First-principles data

Within the study of adsorption in HSE06 (starting from r2SCAN's structures), the (001) surface of TiNb4C4 (I4/m) is found to have a ΔE_H* (HSE06) of -0.817 eV. Within r2SCAN meta-GGA, the (203) surface of In2TiO5 (Pnma) is found to have a γ_surf of 1.2 J m⁻². NdZnSbO (P4/nmm) was studied in HSE06+D3 (remark: 4f levels left out), where its calculated Eg (direct) equals 0.84 eV. The Al_i defect in As3Cd2PSi2 (C2, no. 5) was studied in r2SCAN, against HSE06's band edges, where its donor depth below Ec equals 0.48 eV, its acceptor ionization energy equals 1.36 eV and its depth of the defect's deepest level from the nearer band edge equals 0.81 eV. Within r2SCAN+U+rVV10, Cu8V7MoO32 (P1) (remark: the magnetic order is undecided) is found to have a total magnetic moment per atom of 0.0 μB per atom. As7Bi24NbS48 (P1, no. 1) was studied in r2SCAN+rVV10, where its shear modulus G equals 11 GPa and its Young's modulus (Y) equals 29 GPa. Within r2SCAN+U, ABW-type CsFeO4Si is found to have a theoretical density of 3.83 g cm⁻³ and an E_hull (compound itself excluded from the hull) of -30 meV atom⁻¹. gallium monobromide (GaBr) (Cmcm, no. 63) was studied in G0W0 from r2SCAN, where its calculated G₀W₀ gap equals 2.55 eV.